When an In atom (neighbours O at 2.11, 2.11, 2.13, 2.19, 2.21 and 2.46 Å; nearest metal Ga at 2.94 Å) in amorphous oxide of In and Ga in the atomic ratio 1:5 (defect-free quenched configuration #6) is calculated with DFT (r2SCAN) (remark: not checked against measurements; a learned potential made the glass), the In 1s BE shift (initial state only) vs. mean In BE of the defect-free film is -0.01 eV. When an In atom (bonded to 6 O; to 5 O without the defect; 3.45 Å from the defect) at interstitial H (charge +1; as a hydroxyl; nearest metals Zn at 2.6 Å, In at 2.7 Å, In at 3.0 Å, In at 3.0 Å and In at 3.0 Å) in amorphous mixed oxide of indium, gallium and zinc in the atomic proportions 2:1:1 is calculated with DFT (r2SCAN) (remark: not checked against measurements; a learned potential made the glass; includes a lasting rearrangement of the glass; without the cell's charged background, about 0.2 eV higher per unit of positive charge; with the core hole its sign may differ), the In 1s BE shift (initial state only) vs. mean In BE of the defect-free film is -0.34 eV and the initial-state In 1s core-level shift (CLS) from the same atom's binding energy in the pristine structure is -0.22 eV. We ran DFT (r2SCAN) on an In atom (bonded to 6 O; 3.78 Å from the defect) at interstitial H (charge -1; as H on metal; nearest metals In at 1.8 Å, In at 1.9 Å, In at 2.9 Å, In at 3.0 Å and Ga at 3.7 Å) in amorphous In-Ga oxide (In:Ga = 2:1) (remark: not checked against measurements; a learned potential made the glass; usually not the lowest form at this charge; without the cell's charged background, about 0.2 eV higher per unit of positive charge; with the core hole its sign may differ) and found that its In 1s BE shift (initial state only) vs. mean In BE of the defect-free film is -0.35 eV and its initial-state In 1s core-level shift (CLS) from the same atom's binding energy in the pristine structure is -0.07 eV. When an In atom (bonded to 6 O; 3.39 Å from the defect) at an O vacancy with one H 3.5 Å away (charge -1; as H on metal; the missing O was bonded to 1 In and 2 Ga; the metals nearest to the vacant site are In at 1.5 Å, Ga at 1.7 Å, In at 2.6 Å, Ga at 2.9 Å and Ga at 3.2 Å) in amorphous mixed oxide of indium, gallium and zinc in the atomic proportions 1:2:1 is calculated with DFT (r2SCAN) (remark: not checked against measurements; a learned potential made the glass; metals trap two of the electrons, and in HSE06 such forms are almost never as stable as charge +1; without the cell's charged background, about 0.2 eV higher per unit of positive charge; with the core hole its sign may differ), the In 1s BE shift (initial state only) vs. mean In BE of the defect-free film is -0.53 eV and the initial-state In 1s core-level shift (CLS) from the same atom's binding energy in the pristine structure is -0.29 eV. We ran DFT (r2SCAN) on an In atom (bonded to 6 O; 3.50 Å from the defect) at interstitial H (charge -1; as H on metal; nearest metals Ga at 1.7 Å, In at 1.9 Å, Ga at 2.9 Å, Ga at 3.0 Å and In at 3.5 Å) in amorphous oxide of In and Ga in the atomic ratio 1:1 (remark: not checked against measurements; a learned potential made the glass; usually not the lowest form at this charge; without the cell's charged background, about 0.2 eV higher per unit of positive charge; with the core hole its sign may differ) and found that its In 1s BE shift (initial state only) vs. mean In BE of the defect-free film is -0.21 eV and its initial-state In 1s core-level shift (CLS) from the same atom's binding energy in the pristine structure is -0.03 eV. We ran DFT (r2SCAN) on an In atom (bonded to 7 O; 3.68 Å from the defect) at interstitial H (charge -1; as a hydroxyl; nearest metals In at 2.6 Å, In at 2.7 Å, In at 2.7 Å, In at 2.7 Å and In at 2.9 Å) in In2O3 in the amorphous phase (remark: not checked against measurements; a learned potential made the glass; it may ionize in a larger cell; metals trap two of the electrons, and in HSE06 such forms are almost never as stable as charge +1; without the cell's charged background, about 0.2 eV higher per unit of positive charge; with the core hole its sign may differ) and found that its In 1s BE shift (initial state only) vs. mean In BE of the defect-free film is -0.40 eV and its initial-state In 1s core-level shift (CLS) from the same atom's binding energy in the pristine structure is -0.15 eV. We ran DFT (r2SCAN) on an In atom (neighbours O at 2.14, 2.18, 2.18, 2.19 and 2.25 Å; H at 1.95 Å; nearest metal Zn at 3.06 Å; 1.95 Å from the defect) at an O vacancy holding one H (charge +1; as H on metal; the missing O was bonded to 3 In and 1 Zn; nearest metals In at 2.0 Å, In at 2.1 Å, Zn at 2.5 Å, In at 2.6 Å and Zn at 3.2 Å) in amorphous mixed oxide of indium, gallium and zinc in the atomic proportions 2:1:3 (remark: not checked against measurements; a learned potential made the glass; without the cell's charged background, about 0.2 eV higher per unit of positive charge; with the core hole its sign may differ) and found that its In 1s BE shift (initial state only) vs. mean In BE of the defect-free film is 0.29 eV and its initial-state In 1s core-level shift (CLS) from the same atom's binding energy in the pristine structure is 0.52 eV. When an In atom (bonded to 6 O; 3.78 Å from the defect) at an O vacancy (charge 0; the missing O was bonded to 1 In and 2 Zn; nearest metals In at 1.2 Å, Zn at 1.8 Å, Zn at 1.8 Å, In at 3.4 Å and Zn at 3.5 Å) in amorphous oxide of In and Zn in the atomic ratio 1:1 is calculated with DFT (r2SCAN) (remark: not checked against measurements; a learned potential made the glass; with the core hole its sign may differ), the In 1s BE shift (initial state only) vs. mean In BE of the defect-free film is -0.07 eV and the initial-state In 1s core-level shift (CLS) from the same atom's binding energy in the pristine structure is -0.28 eV. When an In atom (bonded to 7 O; 2.95 Å from the defect) at interstitial H (charge -1; as H on metal; nearest metals Zn at 1.6 Å, In at 1.9 Å, Ga at 2.8 Å, In at 2.9 Å and Ga at 3.0 Å) in amorphous mixed oxide of indium, gallium and zinc in the atomic proportions 4:1:1 is calculated with DFT (r2SCAN) (remark: not checked against measurements; a learned potential made the glass; usually not the lowest form at this charge; includes a lasting rearrangement of the glass; without the cell's charged background, about 0.2 eV higher per unit of positive charge; with the core hole its sign may differ), the In 1s BE shift (initial state only) vs. mean In BE of the defect-free film is -0.12 eV and the initial-state In 1s core-level shift (CLS) from the same atom's binding energy in the pristine structure is -0.15 eV. When an In atom (with a share of the trapped electrons; neighbours O at 2.09, 2.11 and 2.25 Å; nearest metal Zn at 2.56 Å; 2.18 Å from the defect) at an O vacancy holding one H (charge -1; as H on metal; the missing O was bonded to 2 In, 1 Ga and 1 Zn; nearest metals Ga at 2.1 Å, In at 2.2 Å, Zn at 2.2 Å, In at 2.4 Å and Zn at 3.2 Å) in amorphous In-Ga-Zn oxide (In:Ga:Zn = 1:3:2) is calculated with DFT (r2SCAN) (remark: not checked against measurements; a learned potential made the glass; it may ionize in a larger cell; metals trap two of the electrons, and in HSE06 such forms are almost never as stable as charge +1; without the cell's charged background, about 0.2 eV higher per unit of positive charge; with the core hole its sign may differ), the In 1s BE shift (initial state only) vs. mean In BE of the defect-free film is -0.36 eV and the initial-state In 1s core-level shift (CLS) from the same atom's binding energy in the pristine structure is -0.05 eV. We ran DFT (r2SCAN) on an In atom (with a share of the trapped electrons; neighbours O at 2.15, 2.18, 2.24 and 2.26 Å; nearest metal Zn at 2.68 Å; 3.42 Å from the defect) at interstitial H (charge -1; as a hydroxyl; nearest metals In at 2.3 Å, Zn at 2.3 Å, Zn at 2.6 Å, In at 2.7 Å and In at 2.8 Å) in amorphous mixed oxide of indium, gallium and zinc in the atomic proportions 3:1:1 (remark: not checked against measurements; a learned potential made the glass; it may ionize in a larger cell; metals trap two of the electrons, and in HSE06 such forms are almost never as stable as charge +1; without the cell's charged background, about 0.2 eV higher per unit of positive charge; with the core hole its sign may differ) and found that its In 1s BE shift (initial state only) vs. mean In BE of the defect-free film is 0.24 eV and its initial-state In 1s core-level shift (CLS) from the same atom's binding energy in the pristine structure is -0.13 eV. We ran DFT (r2SCAN) on an In atom (with a share of the trapped electrons; neighbours O at 2.08, 2.09 and 2.24 Å; nearest metal In at 2.92 Å; 1.36 Å from the defect) at an O vacancy (charge 0; the missing O was bonded to 4 In; nearest metals In at 1.4 Å, In at 2.1 Å, In at 2.2 Å, In at 2.5 Å and In at 3.8 Å) in amorphous mixed oxide of indium, gallium and zinc in the atomic proportions 10:1:1 (remark: not checked against measurements; a learned potential made the glass; it may ionize in a larger cell; with the core hole its sign may differ) and found that its In 1s BE shift (initial state only) vs. mean In BE of the defect-free film is 0.37 eV and its initial-state In 1s core-level shift (CLS) from the same atom's binding energy in the pristine structure is 0.42 eV.